{"compound": "HfSi", "space_group": "Cmmm", "experimental value": "HfSi (FeB type, Pnma): density 10.27 g/cm³", "method": "DFT (PBE)", "density [g/cm³]": 9.709, "mean distance to the nearest neighbour [Å]": 2.722, "lattice constant a [Å]": 3.894, "lattice constant b [Å]": 4.771, "lattice constant c [Å]": 3.803, "shortest distance from Hf to another atom [Å]": 2.722}
{"compound": "AgLi₃Se₂", "space_group": "R3̄m", "method": "DFT (r2SCAN)", "density [g/cm³]": 4.528, "mean distance to the nearest neighbour [Å]": 2.525, "lattice constant a [Å]": 4.169, "mean distance from the Li site to its first shell of neighbours [Å]": 2.663}
{"compound": "TiReFeRh", "space_group": "P4mm", "method": "DFT-LDA", "density [g/cm³]": 12.42, "mean distance to the nearest neighbour [Å]": 2.490, "lattice constant a [Å]": 2.904, "lattice constant c [Å]": 6.228, "mean distance from the Rh site to its 14 nearest neighbours [Å]": 2.777}
{"compound": "B₆P₅As", "space_group": "Cm", "method": "DFT (r2SCAN)", "density [g/cm³]": 3.408, "mean distance to the nearest neighbour [Å]": 1.965, "lattice constant a [Å]": 14.10, "lattice constant b [Å]": 3.234, "lattice constant c [Å]": 6.469, "β of the conventional cell [°]": 103.3}
{"compound": "H₂CdO₂", "space_group": "P3m1", "experimental value": "H2CdO2 (P-3m1): density 4.8 g/cm³ (298 K)", "method": "PBE+D3(BJ)", "density [g/cm³]": 4.575, "mean distance to the nearest neighbour [Å]": 1.227, "lattice constant a [Å]": 3.816, "lattice constant c [Å]": 4.214, "shortest distance from Cd to another atom [Å]": 2.209}
{"compound": "KB₁₂Si", "space_group": "P4/mmm", "method": "DFT (PBEsol)", "density [g/cm³]": 2.278, "mean distance to the nearest neighbour [Å]": 1.855, "lattice constant a [Å]": 4.157, "lattice constant c [Å]": 8.307, "mean distance from the K site to its 24 nearest neighbours [Å]": 3.069}
{"compound": "CuPt-ordered In₀.₅Ga₀.₅Sb", "method": "DFT (PBEsol)", "density [g/cm³]": 5.659, "mean distance to the nearest neighbour [Å]": 2.691}
{"compound": "TlI-type AgCl", "experimental value": "AgCl (halite type, Fm-3m): density 5.55 g/cm³ (X-ray density)", "method": "DFT (PBEsol)", "density [g/cm³]": 6.172, "mean distance to the nearest neighbour [Å]": 2.689, "lattice constant a [Å]": 3.691, "lattice constant b [Å]": 10.88, "lattice constant c [Å]": 3.839, "shortest distance from Ag to another atom [Å]": 2.689}